DFT results

| compound | space group | case | functional | remark | result |
|---|---|---|---|---|---|
| BAlAsBi(11$\bar{2}$0) slab | R3m | 5.9 Å film | MS2 | doubtful: it includes the strain energy of another functional's geometry | surface energy γ 0.7 J/m2 |
| MgCd$_2$Zn$_3$O$_6$(100) slab | C2 | 10.1 Å film | DFT (PBE) | - | ionization energy 5.7 eV |
| C15 ZrV2 | Fd-3m | Sc substituting for Zr, 1 in 8 | DFT (r2SCAN) | doubtful | electronic density of states near the Fermi level (within about 0.4 eV) 1.797 states/eV per atom |
| ordered Rb$_3$P$_{0.5}$As$_{0.5}$ | P$\bar{6}$m2 | - | PET-OMAD-S (machine-learned potential) | - | E$_{form}$ -0.2 eV per atom |
| GaBNSb | Pmn2$_1$ | - | DFT (PBEsol) | - | electronic density of states near the Fermi level (within about 0.4 eV) 0.112 states/eV per atom |
| Hg$_6$SeTe$_5$(010) slab | Cm | 13.7 Å film | PBE+D3 | - | EA 4.5 eV |
| Mg2SSe | R3m | (11-20) surface, 18.2 Å film | PW91 | - | ionization energy 6.2 eV |
| TaNbWSi$_6$ | P2 | In$_\text{Si}$ center (next to 1 Nb, 9 Si, 1 Ta and 3 W), 1 in 24 | DFT (PBEsol) | - | substitution energy 2.0 eV |
| HfZrCN | P4/mmm | (110) surface, 4.6 Å film | DFT (PBE) | - | electron work function 2.6 eV |
| 1T-CrTe$_2$ | P$\bar{3}$m1 | free-standing 2D crystal, 2 layers | r2SCAN+rVV10 | - | electronic density of states near the Fermi level (within about 0.2 eV) 0.468 states/eV per atom; spin polarisation in the vicinity of the Fermi level 34.08 %; maximum spin magnetic moment on a single atom 2.957 μB |
| Zr$_5$CN$_4$(100) slab | C2/m | 18.7 Å film | DFT (PBEsol) | - | mean nearest-neighbour (NN) spacing 2.217 Å; slab thickness between the outermost nuclei 17.40 Å; closest atom–atom distance 2.043 Å |
| ordered KBr$_{0.5}$Cl$_{0.5}$ | P4/mmm | - | DFT (PBEsol) | - | crystallographic density D$_x$ 2.859 g/cm^3; mean nearest-neighbour (NN) spacing 3.317 Å; mean Cl–neighbor distance (8 nearest neighbors) 3.317 Å; mean Br–neighbor distance (8 nearest neighbors) 3.317 Å |
| La2Bi | I4/mmm | - | DFT (PBE) | - | electronic density of states near the Fermi level (within about 0.4 eV) 1.218 states/eV per atom |
| CrSeTe | P3m1 | neutral Se-on-Te antisite, 27-atom cell | rev-vdW-DF2 | - | electronic density of states near the Fermi level (within about 0.4 eV) 0.542 states/eV per atom; spin polarisation in the vicinity of the Fermi level 56.40 %; M$_{tot}$ per cell 20.95 μB; maximum spin magnetic moment on a single atom 2.593 μB |
| CdMnTe$_2$(11$\bar{2}$0) slab | P$\bar{3}$m1 | 4.1 Å film | DFT (LDA) | - | ionization energy 5.2 eV |
| Ba4Zr3PbO12 | Im-3m | - | SevenNet-0 (machine-learned potential) | - | shear sound speed (polycrystalline) 3.461 km/s; elastic-constant Debye temperature T$_D$ 458.2 K |